Simulation summary

an As dangling bond (backed by three Ga) near the interface of HfO2 on GaAs(110), 1.2 Å into the GaAs from interface 2, the lower (110) face of GaAs against HfO2, total charge +1, reaction: among the atoms of As-H + H on an anion, a step that breaks As-H and O-H and forms As-H and As-H by r²SCAN (remark: one path at one site in one model; a more direct path may be much lower; not checked against measurements) → forward barrier 1.41 eV
Sn-site Ge in free-standing SnO single layer by HSE (remark: one charge is never the lowest in HSE06 (negative U); an unsure charge correction; such values missed their lab check) → transition level above valence band (+2/+1) 0.95 eV, transition level below conduction band (+2/+1) 3.04 eV, transition level relative to the vacuum level (+2/+1) -5.15 eV
F–F pair (neutral atoms, isolated), lowest-energy state found, with respect to the isolated atoms by scalar-relativistic PBE0 (remark: not checked against measurements) → interaction energy (1.3 Å apart) -1.387 eV
bare Ru(0001), N atom (bonded to C and N, and to Ru of the surface) of intact adsorbed 1,2,4-triazole, coverage 0.99 per nm² by PBEsol ΔSCF on r2SCAN+rVV10 geometries (remark: its lab check passed, but had no case like this) → core-level N 1s binding energy (from the Fermi level, calibrated to one measured line) 399.02 eV